Computed values

With PBE+D3(BJ), we obtain for orthorhombic MgCd2SnO4 (Amm2, orthorhombic) (under uniaxial strain of +1% in the [010] direction) a calculated electronic band gap of 0.67 eV.
Calculations on trigonal NbMoS3Se (P3m1, trigonal) with GFN1-xTB (tight binding) yield a volume per atom of 17.4 Å³/atom.
With r2SCAN, we obtain for hexagonal In2ScLaO6 (P-6m2, hexagonal) a min. optical phonon freq. at Γ (imag. as negative) of -261.7 cm-1.
Calculations on hexagonal ScNbN2I2 (P-6m2, hexagonal) (under uniaxial strain of -1.5% in the [0001] direction) with PBE+D3(BJ) yield a volume per atom of 19.2 Å³/atom.